Calculations on AlGaO6Zn3 (R3m, No. 160) with LDA yield a me* of 0.24 m₀.
Calculations on BrHTl (Immm, No. 71) with HSE06 (remark: doubtful) yield a me* of 0.55 m₀.
With r2SCAN+D3(BJ), we obtain for LiInO2 (I-42d) a me* of 0.34 m₀.
Calculations on ordered CsBeBr2.5Cl0.5 (Cm, No. 8) with r²SCAN yield a me* of 0.37 m₀.